compound & space group & method & result \\
\hline
CsAuThSe₃ & Cmcm, no. 63 & r2SCAN+rVV10 & nearest neighbours (Au–Se) 2.59 Å; nearest neighbours (Th–Se) 2.91 Å; nearest neighbours (Cs–Se) 3.58 Å \\
Cs₄Ca₃PuCl₁₂ & Im3̄m, no. 229 & r2SCAN+U & nearest neighbours (Ca–Cl) 2.67 Å; nearest neighbours (Pu–Cl) 2.81 Å; nearest neighbours (Cs–Cl) 3.87 Å \\
Sr₂MgBiP & Cmc2₁, no. 36 & r2SCAN+rVV10 & nearest neighbours (Mg–P) 2.67 Å; nearest neighbours (Mg–Bi) 2.86 Å; nearest neighbours (Sr–P) 3.10 Å \\
Ba3RhBi & Pm-3m & r2SCAN+rVV10 & nearest neighbours (Ba–Rh) 2.89 Å; nearest neighbours (Ba–Bi) 4.08 Å \\
Mo4InGaC2 & P-6m2 & r²SCAN & nearest neighbours (Mo–C) 2.11 Å; nearest neighbours (Mo–Ga) 2.73 Å; nearest neighbours (Mo–In) 2.98 Å \\
Co(OH)₂ & C2/m, no. 12 & r2SCAN+U+rVV10 & nearest neighbours (O–H) 0.96 Å; nearest neighbours (Co–O) 2.09 Å \\
La2RuGe & P21/m & r²SCAN & nearest neighbours (Ru–Ge) 2.60 Å; nearest neighbours (La–Ru) 2.87 Å \\
Sr₃MgSi₂O₈ & P3̄m1, no. 164 & r²SCAN & nearest neighbours (Si–O) 1.59 Å; nearest neighbours (Mg–O) 2.07 Å; nearest neighbours (Sr–O) 2.32 Å \\
Li₄Y₃ThS₈ & R3̄m, no. 166 & r²SCAN & nearest neighbours (Li–S) 2.70 Å; nearest neighbours (Y–S) 2.75 Å; nearest neighbours (Th–S) 2.79 Å \\
NiGa₂CrO₆ & C2/c, no. 15 & r2SCAN+U & nearest neighbours (Ga–O) 1.83 Å; nearest neighbours (Cr–O) 1.86 Å; nearest neighbours (Ni–O) 2.02 Å \\
Ti2IrCu & P4/mmm & r²SCAN & nearest neighbours (Ti–Cu) 2.67 Å; nearest neighbours (Ti–Ir) 2.67 Å \\
RbK₂PuI₈ & P1̄, no. 2 & r2SCAN+U & nearest neighbours (Pu–I) 3.01 Å; nearest neighbours (I–I) 3.22 Å; nearest neighbours (K–I) 3.56 Å; nearest neighbours (Rb–I) 3.89 Å \\
Na2CuFeF7 & C2/c & r2SCAN+U & nearest neighbours (Cu–F) 1.88 Å; nearest neighbours (Fe–F) 1.93 Å; nearest neighbours (Na–F) 2.14 Å \\
Ba₂Cu₁₅Zn₂ & R3̄m, no. 166 & r²SCAN & nearest neighbours (Cu–Cu) 2.48 Å; nearest neighbours (Zn–Zn) 2.49 Å; nearest neighbours (Ba–Cu) 3.18 Å \\
BaIr₂Zn₂B & P4/mmm, no. 123 & r²SCAN & nearest neighbours (Ir–B) 2.09 Å; nearest neighbours (Ir–Zn) 2.62 Å; nearest neighbours (Ba–B) 3.04 Å \\
InTa₄Se₈ & F4̄3m, no. 216 & r²SCAN & nearest neighbours (Ta–Se) 2.53 Å; nearest neighbours (In–Se) 2.56 Å \\